Computed values

amorphous InGaZnO4 (quenching rate = 3 K/ps) with one O atom replaced by F, charge state +1, fluoride ion, F–In bond lengths 2.10 and 2.17 Å | r2SCAN meta-GGA (remark: a learned potential made the glass) | ω_max of the defect (harmonic, host fixed): 426 1/cm | q_Bader of that F: -0.78 e